First-principles data

Q: What does SOGGA give for Al2MgSe4 in I-4?
A: The compression modulus is 36 GPa.

Task: estimate the r²SCAN+rVV10 result for Se3SnTe3Zr2 in P3m1.
Answer: compression modulus 29 GPa

Task: estimate the GGA-PBEsol result for Y4Lu2WO12 in P-1.
Answer: compression modulus 155 GPa

Q: What does optPBE-vdW give for SrRh2Zn in R-3m?
A: The compression modulus is 72 GPa.

Task: estimate the SevenNet-l3i5 (machine-learned potential) result for TaNb2Ti2N5 in P3m1.
Answer: compression modulus 275 GPa

Q: What does GGA-PBEsol give for As3B3GaSb in P3m1?
A: The compression modulus is 104 GPa.

Task: estimate the PET-MAD-S 1.6 (machine-learned potential) result for AgCaInY in F-43m.
Answer: compression modulus 52 GPa

Q: What does MACE-MPA-0 (machine-learned potential) give for GaPdRuZn in F-43m?
A: The compression modulus is 165 GPa.

Q: What does PET-OMAD-S (machine-learned potential) give for ZrRu2Ge in P4/mmm?
A: The compression modulus is 209 GPa.

Task: estimate the PET-OMat-S (machine-learned potential) result for AgCdCuSe4Si in I-4.
Answer: compression modulus 54 GPa

Q: What does PET-MAD-S 1.6+D3(BJ) (machine-learned potential) give for Ba6S5 in C2/m?
A: The compression modulus is 41 GPa.

Q: What does PET-OMAD-S (machine-learned potential) give for CuSSbSi in R3m?
A: The compression modulus is 66 GPa.